Calculated properties

PET-OMat, by classical dynamics predicts that Al<sub>2</sub>Gd (Fd-3m) (element: Al, temperature: 1000, vacancies: 2) has a log10 of Al's tracer diffusion coefficient (or its upper limit) at 1000 K with 2% of its sites empty, in dynamics under a universal potential of -8.09 cm²/s and an activation energy of Al's diffusion with 2% of its sites empty, in dynamics under a universal potential of 0.78 eV.